Computed values

orthorhombic Cs2MgI3Br in Immm by r2SCAN shifted to the HSE06 gap+SOC => RI (long-wavelength limit) 1.84, optical dielectric constant 3.40, n(589 nm) 1.89, long-wavelength birefringence 0.036, refractive-index anisotropy at 589 nm 0.045, V-number 24
monoclinic Li2CaAt4 in C2/m by r2SCAN+rVV10 shifted to the HSE06 gap => direct absorption edge (α = 1 μm⁻¹) 3.69 eV, calculated excess of the optical onset over the energy gap 0.12 eV, direct absorption edge (α = 10 μm⁻¹) 4.45 eV, α_dir(589 nm) 0.00 per μm, theoretical maximum power conversion efficiency of a 0.5 μm thick solar cell from direct absorption 0.7 %